Formula  Symmetry  Case  Theory  Remark  Result
magnesium fluorotitanate (MgTiF6)  No. 148  Zr substituting for Ti (ZrTi), 1 out of 4  r2SCAN  doubtful: the cell may not be fully relaxed  lattice parameter along the a axis 5.398 Å; c lattice constant 13.39 Å
CaIr2SiGe  I4mm  (100) surface, 8.2 Å film  PBEsol  -  surface energy per unit area 1.85 J/m2
BiCu4Sb3Sr4  No. 44  -  HSE06  -  V/N 26.7 Å^3/atom
KOsOBr4  -  Ba substituting for K in a sheet, 1 in 4  PBEsol  -  density of electronic states g(E) within roughly 0.4 eV on either side of the Fermi level 0.691 states/eV per atom; largest local magnetic moment (spin contribution) 0.000 μB
ZrTa2Ir2Ga2  R-3m  (10-11) surface, 3.7 Å film  r2SCAN  -  work function 4.63 eV
AlPd2ScSr  No. 119  (100) surface plane, film thickness 6.4 Å  r2SCAN+D3(BJ)-ATM  -  density of electronic states g(E) within roughly 0.2 eV on either side of the Fermi level 0.692 states/eV per atom
Ba3Ti2InO9  P-3m1  neutral Ba vacancy (site 1 of 2), 30-atom cell, from the pure elements  HSE06  doubtful: it includes the strain energy of another functional's geometry  defect formation energy 8.56 eV
copper indium ditelluride (CuInTe2)  No. 160  neutral Cu self-interstitial (Cu_i), 28-atom simulation cell, with respect to the elemental phases  r2SCAN  -  defect formation energy 0.97 eV
S4SnTi  No. 14  (001) surface plane, film thickness 12.2 Å  HISS  -  computed E_g 0.88 eV
AlCuGaTa  No. 47  neutral Ta vacancy (VTa), 32 atoms per supercell  HISS  -  density of electronic states g(E) within roughly 0.4 eV on either side of the Fermi level 0.193 states/eV per atom
Au2Ca3Sr4  No. 12  -  PET-MAD-S 1.6 (machine-learned potential)  -  bulk modulus B 20 GPa
AlBiO3  -  film with its surfaces parallel to the (001) planes, roughly 10 angstroms thick, using the ordered phase's crystallographic axes, outermost bismuth atoms replaced by gallium  PBEsol  -  E_vac − E_VBM 5.28 eV
F6Mn2Sr  No. 162  (10-11) surface plane, film thickness 14.0 Å  HISS  -  conduction band minimum below the vacuum level 1.76 eV
M-yttrium orthotantalate  -  (110) surface plane, film thickness 9.5 Å  r2SCAN  -  surface energy per unit area 1.24 J/m2
BaBi2Sn  No. 63  (110) surface plane, film thickness 9.0 Å  r2SCAN  -  density of electronic states g(E) within roughly 0.2 eV on either side of the Fermi level 0.574 states/eV per atom
C6MoNbW4  No. 187  -  PBEsol  -  density of electronic states g(E) within roughly 0.4 eV on either side of the Fermi level 0.278 states/eV per atom
CrRh5  No. 189  -  r2SCAN  -  V/N 13.3 Å^3/atom
Hf2SiZn  No. 11  -  r2SCAN  -  formation energy from the elements -0.59 eV atom⁻¹
BiSSc2  No. 166  -  MACE-MPA-0 (machine-learned potential)  without LO-TO splitting  top zone-centre optical mode 280 1/cm
ZrTiSi  P31m  -  r2SCAN  -  density of electronic states g(E) within roughly 0.4 eV on either side of the Fermi level 0.684 states/eV per atom
AsB2P  No. 122  -  PBEsol  -  V/N 12.5 Å^3/atom
Hf3RhCoCuAl3  P-6  neutral Cu-on-Hf antisite, 27-atom cell, from the pure elements  PBEsol  -  defect formation energy 2.09 eV
In3BiSe  P21/m  (001) surface, 9.6 Å film  LDA  -  work function 4.25 eV
Ga3Al4BN8  Cm  neutral B interstitial, 48-atom cell  HSE06  -  computed maximum bandgap in the neighbourhood of the Fermi energy 1.620 eV; computed energy gap between occupied and unoccupied states 1.433 eV; total spin magnetic moment of the cell 1 μB; largest local magnetic moment (spin contribution) 0.195 μB
alpha-vanadia  No. 59  Ga substituting for vanadium (Ga_V), 1 out of 8  OFR2  -  substitution energy 5.85 eV
beryllium selenide (BeSe)  -  isolated sheet  r2SCAN  -  E_vac − E_VBM 6.07 eV
AlRu2Sc3  No. 123  (110) surface plane, film thickness 6.9 Å  PBEsol  -  density of electronic states g(E) within roughly 0.2 eV on either side of the Fermi level 0.826 states/eV per atom
MoPd3  R-3m  (11-20) surface, 11.0 Å film  PET-MAD-S 1.6 (machine-learned potential)  -  surface energy per unit area 1.99 J/m2
MoTa3W3  No. 160  -  HSE06  -  density of electronic states g(E) within roughly 0.4 eV on either side of the Fermi level 0.528 states/eV per atom
MgSe3Zn2  No. 119  -  r2SCAN+D3(BJ)  -  formation energy from the elements -1.03 eV atom⁻¹
Hf2CoNi6  C2/m  (001) surface, 17.8 Å film  BLYP  doubtful: it includes the strain energy of another functional's geometry  surface energy per unit area 1.94 J/m2
GeS2Sc6Te3  No. 5  -  r2SCAN  -  density of electronic states g(E) within roughly 0.4 eV on either side of the Fermi level 0.488 states/eV per atom; G_Hill 44.10 GPa; Young's modulus (Voigt–Reuss–Hill average) 110.3 GPa; mixing enthalpy with respect to C2/m Sc6GeS5 and C2/m Sc6GeTe5 53.56 meV atom⁻¹; polycrystalline Poisson's ratio ν (Hill average) 0.250; polycrystalline longitudinal sound velocity 5.181 km/s